First-principles data

compound, case, method, remark, result
near-interface In_Hf in an a-HfO2/a-InGaZnO4 stack, "at a depth of 1.5 Å in amorphous HfO2 from interface 1, 6-fold coordinated by O", HSE06, one site in one model; a metastable level; this method missed its lab check; includes rebonding, "vertical trap level ET − EV(a-InGaZnO4) for charge 0 → -1 2.45 eV; energy gained by relaxing the defect in charge state -1 from the geometry of charge state 0 1.53 eV; total mass-weighted displacement, 0/-1 10.6 amu^½ Å"
near-interface N_O in an a-Al2O3/a-InGaZnO4 stack, "mixed Al/Ga/In coordination (1/1/1), 0.6 Å inside a-InGaZnO4 from interface 2", HSE06, one site in one model; the glass itself may hold the carrier; not converged with the cell's size; this method missed its lab check; includes rebonding, "vertical trap level ET − EV(a-InGaZnO4) for charge 0 → +1 0.18 eV; energy gained by relaxing the defect in charge state +1 from the geometry of charge state 0 1.97 eV; total mass-weighted displacement, +1/0 7.4 amu^½ Å"